First-principles data

1. diamond cubic Si (Fd-3m), Mn on Si's site, charge +1, spin 1, about Td symmetry, nucleus: Si with 3 Si at 2.35 Å and 1 Mn at 2.49 Å, 2.49 Å from the atom with the most spin, mean of 4 alike: r²SCAN on HSE06 geometries (remark: may be spin-contaminated; the isotropic part lacks core polarization) Si-29 contact hyperfine constant 55.1 MHz, anisotropic ²⁹Si hyperfine constant b (A∥ = a + 2b) 11.9 MHz